DFT results

r2SCAN+U run on FeNi3CsO8 [R-3m, #166] finished: largest atomic moment = 3.96 μB, magnetisation = 0.00 T, lead of parallel spins over the best other order = -10 meV per magnetic atom
DFT-r2SCAN run on Co3CsS4 [P6/mmm, #191] (remark: the magnetic order is undecided) finished: largest atomic moment = 1.59 μB, magnetisation = 0.25 T